First-principles data

crystal  symmetry  system  method  remark  softest optical mode frequency at q = 0 (negative if unstable) [1/cm]
HfSn2S4Se2  P-3m1, no. 164  -  r2SCAN+D3(BJ)  -  19.58
GeSnS3Te  P3m1, no. 156  -0.5% biaxial strain in the (0001) plane  r2SCAN+D3(BJ)  -  26.07
InRhPdZn  F-43m, no. 216  on the lattice of CdRhPdZn  r²SCAN  -  143.0
B3 BeS  -  -1% biaxial strain in the (110) plane  PET-MAD-S 1.6 (machine-learned potential)  -  574.8
IrPt2Cu  Pmmm, no. 47  -  optB88-vdW  -  90.24
Cd2OS  Cm, no. 8  -  r²SCAN  -  36.08
BaMn2Sn2  I4/mmm, no. 139  +2.25% shear strain between [100] and [001]  PBEsol  doubtful: a reported test of magnetic order or of stability may not show what is said of it  31.89
CdInPSe  R3m, no. 160  -  PBEsol  -  41.49